Simulation summary

Calculations on orthorhombic ordered W0.5Mo0.5Si2 (No. 65) with PBE (remark: without LO-TO splitting) yield a highest zone-center phonon of 431 cm-1. With PET-OMAD-S (machine-learned potential), we obtain for rhombohedral CdHgZn3S5 (No. 160) (remark: without LO-TO splitting) a highest zone-center phonon of 333 cm-1. With rigid-ion Morse (force field), we obtain for monoclinic scandium aluminate (ScAlO3) (No. 12) (remark: without LO-TO splitting) a highest zone-center phonon of 838 cm-1. Calculations on monoclinic PtPdSe2S2 (No. 7) with rev-vdW-DF2 (remark: without LO-TO splitting) yield a highest zone-center phonon of 358 cm-1. With PET-OMat-S (machine-learned potential), we obtain for Ni2GeSi (Pmc21) (remark: without LO-TO splitting) a highest zone-center phonon of 363 cm-1. Calculations on rhombohedral Au6Cu (No. 166) with PET-MAD-S 1.6 (machine-learned potential) (remark: without LO-TO splitting) yield a highest zone-center phonon of 203 cm-1. Calculations on monoclinic TiW6 (No. 12) with SevenNet-l3i5 (machine-learned potential) (remark: without LO-TO splitting) yield a highest zone-center phonon of 220 cm-1. With PET-OMAD-S (machine-learned potential), we obtain for orthorhombic ordered Hf0.5Zr0.5Si (No. 31) (remark: without LO-TO splitting) a highest zone-center phonon of 396 cm-1.